Calculated properties

scandium bismuth telluride Sc2BiTe (Pbcm), gap: HSE06; Meep, on r2SCAN+rVV10; mask-induced best-focus difference between two pitches 8.3 nm; contrast of the reticle's dense line/space pattern 93.8 %
potassium samarium oxide K3SmO3 (Imma); r2SCAN; cell volume per atom 20.9 Å3/atom
manganese iron arsenide MnFeAs (P-62m); r2SCAN, from the Fermi surface; directionally averaged Drude plasma energy 2.15 eV
titanium vanadium carbide Ti2V2C3 (C2/m); r2SCAN; CIELAB a* − b* -1.3